{"formula": "α-Al2O3", "sg": "R-3c", "case": "C on the Al site complexed with Zn on the Al site, charge -1, spin 1/2, about C1 symmetry, nucleus: Al with 6 O at 1.75 to 2.12 Å, 3.09 Å from the atom with the most spin", "xc": "PBEsol on HSE06 geometries", "remark": "the sign means little, as η is near 1", "quadrupole coupling eQVzz/h of ²⁷Al [MHz]": -7.53}